Calculated properties

AlZrMg14 (P-6m2, hexagonal) by DFT (r2SCAN) → V_zz(Zr) 1.47 ×10²¹ V/m², asymmetry parameter η of the Zr EFG tensor 0.00, absolute value of the nuclear quadrupole coupling constant of zirconium 6.27 MHz, highest pure quadrupole resonance frequency of zirconium 1.88 MHz, V_zz(Al) -0.49 ×10²¹ V/m², asymmetry parameter η of the Al EFG tensor 0.00
BiPbRbBr6 (P-31c, trigonal) by r2SCAN+rVV10 → V_zz(Bi) -0.122 ×10²¹ V/m², asymmetry parameter η of the Bi EFG tensor 0.00, absolute value of the nuclear quadrupole coupling constant of bismuth 1.25 MHz, highest pure quadrupole resonance frequency of bismuth 0.208 MHz, V_zz(Br) 16.9 ×10²¹ V/m², asymmetry parameter η of the Br EFG tensor 0.99
Sr3Cs2I8 (C2/m, monoclinic) by r2SCAN+rVV10 → V_zz(Cs) -3.91 ×10²¹ V/m², asymmetry parameter η of the Cs EFG tensor 0.18, absolute value of the nuclear quadrupole coupling constant of cesium 0.325 MHz, highest pure quadrupole resonance frequency of cesium 0.069 MHz
BiCdS2Br (C2/m) by DFT (r2SCAN) → V_zz(Bi) -34.0 ×10²¹ V/m², asymmetry parameter η of the Bi EFG tensor 0.16, absolute value of the nuclear quadrupole coupling constant of bismuth 347 MHz, highest pure quadrupole resonance frequency of bismuth 57.7 MHz, V_zz(Br) -14.4 ×10²¹ V/m², asymmetry parameter η of the Br EFG tensor 0.08
Mo4VTa5 (P4/mmm, tetragonal) by DFT (r2SCAN) → V_zz(V) -0.11 ×10²¹ V/m², asymmetry parameter η of the V EFG tensor 0.00, absolute value of the nuclear quadrupole coupling constant of vanadium 0.139 MHz, highest pure quadrupole resonance frequency of vanadium 0.030 MHz
AgPH2Se2 (C2/m, monoclinic) by r2SCAN+rVV10 → V_zz(Ag) 5.90 ×10²¹ V/m², asymmetry parameter η of the Ag EFG tensor 0.21, V_zz(P) 2.52 ×10²¹ V/m², asymmetry parameter η of the P EFG tensor 0.66, V_zz(H) 1.61 ×10²¹ V/m², asymmetry parameter η of the H EFG tensor 0.02
GaSr2GeAs (P21/m, monoclinic) by r2SCAN+rVV10 → V_zz(Ga) 12.8 ×10²¹ V/m², asymmetry parameter η of the Ga EFG tensor 0.19, absolute value of the nuclear quadrupole coupling constant of gallium 53.0 MHz, highest pure quadrupole resonance frequency of gallium 26.7 MHz, V_zz(Ge) -3.09 ×10²¹ V/m², asymmetry parameter η of the Ge EFG tensor 0.99
monoclinic La2SiO5 by DFT (r2SCAN) → V_zz(Si) -2.21 ×10²¹ V/m², asymmetry parameter η of the Si EFG tensor 0.88
Co2LaGe (P63/mmc, hexagonal) by DFT (r2SCAN) → V_zz(La) -14.6 ×10²¹ V/m², asymmetry parameter η of the La EFG tensor 0.00, absolute value of the nuclear quadrupole coupling constant of lanthanum 72.7 MHz, highest pure quadrupole resonance frequency of lanthanum 15.6 MHz, V_zz(Co) 6.45 ×10²¹ V/m², asymmetry parameter η of the Co EFG tensor 0.00
CaRh6Se8 (R-3) by DFT (r2SCAN) → V_zz(Ca) -2.79 ×10²¹ V/m², asymmetry parameter η of the Ca EFG tensor 0.00, absolute value of the nuclear quadrupole coupling constant of calcium 2.75 MHz, highest pure quadrupole resonance frequency of calcium 0.590 MHz, V_zz(Rh) 2.04 ×10²¹ V/m², asymmetry parameter η of the Rh EFG tensor 0.93
YCu2Si2 (I4/mmm) by DFT (r2SCAN) → V_zz(Si) 1.14 ×10²¹ V/m², asymmetry parameter η of the Si EFG tensor 0.00
RhScMgO4 (Imma, orthorhombic) by DFT (r2SCAN) → V_zz(Mg) 1.04 ×10²¹ V/m², asymmetry parameter η of the Mg EFG tensor 0.98, absolute value of the nuclear quadrupole coupling constant of magnesium 5.00 MHz, highest pure quadrupole resonance frequency of magnesium 1.33 MHz, V_zz(Sc) -1.65 ×10²¹ V/m², asymmetry parameter η of the Sc EFG tensor 0.99